Simulation summary

formula  symmetry  system  theory  remark  result
scandium(III) oxide  R-3c, rhombohedral  (10-11) surface plane, d_slab = 4.4 Å  PBE  -  electron affinity 2.0 eV
GeSi₃  Pmc2₁, orthorhombic  (0 1 0) surface plane, 20.1 Å thick hydrogen-passivated film  SCAN  doubtful: it includes the strain energy of another functional's geometry  γ (relative to bulk and molecular H₂) 0.225 J/m^2